First-principles data

Within MACE-MPA-0 (machine-learned potential), ScInGa2O6 (space group P-6m2) (2 + 2 superlattice) is found to have a G_Hill of 75.06 GPa, an isotropic Young's modulus in the Voigt–Reuss–Hill (VRH) scheme of 195.7 GPa, a polycrystalline Poisson's ratio ν (Hill average) of 0.303, a longitudinal wave speed cL in a polycrystal of 6.880 km/s, a transverse elastic wave velocity in the polycrystal of 3.655 km/s and a Debye temperature ΘD from the average sound velocity of 536.0 K.
AlGaAs2 (space group P3m1) (2 + 2 superlattice) was studied in GFN1-xTB (tight binding), where its G_Hill equals 29.26 GPa and its isotropic Young's modulus in the Voigt–Reuss–Hill (VRH) scheme equals 75.73 GPa.